Computed values

At the transition-state theory on r2SCAN+rVV10 level, the reaction [C6H4N3]* + MoCl5 → Cl* + [C6H4N3]MoCl4 at a full inhibitor layer of benzotriazole (bound by benzotriazole + OH* → C6H4N3* + H2O; 2.1 per nm²), less one molecule per cell, on non-crystalline SiO$_{2}$ with 4.1 surface OH groups per square nanometer (at a gas pressure of 10 Pa, in a 1.45 nm² simulation cell) (remark: not checked against measurements; from a constrained structure, not a true saddle; one patch of a glass that a learned potential made; the reference layer relaxed to a lower form; the slab has a lower form; with estimated vibrations) shows a base-10 logarithm of the per-site net rate in s⁻¹ at 250 °C, assuming no competing reactions of -9.9, a base-10 logarithm of the per-site net rate in s⁻¹ at 400 °C, assuming no competing reactions of -7.9 and a base-10 logarithm of the per-site net rate in s⁻¹ at 550 °C, assuming no competing reactions of -6.6.